First-principles data

LiAgGaAlO4 [Pc]
functional: r²SCAN+rVV10
density: 4.84 g/cm³
energy above competing phases: 97 meV/atom
cohesive energy: 5.01 eV/atom

rhombohedral CrCu3S3 [R-3, no. 148]
functional: r²SCAN+rVV10
density: 5.28 g/cm³
energy above competing phases: 83 meV/atom
cohesive energy: 4.09 eV/atom

monoclinic AsCuNa2S4 [Pc, no. 7]
functional: r²SCAN+rVV10
density: 3.01 g/cm³
energy above competing phases: 48 meV/atom
cohesive energy: 3.40 eV/atom

cooperite (PtS)
functional: DFT-r2SCAN
density: 10.10 g/cm³
energy above competing phases: -124 meV/atom
cohesive energy: 4.86 eV/atom
observed: density = 10.04 g/cm³ (300 K), cohesive energy = 921 kJ/mol (heats of formation)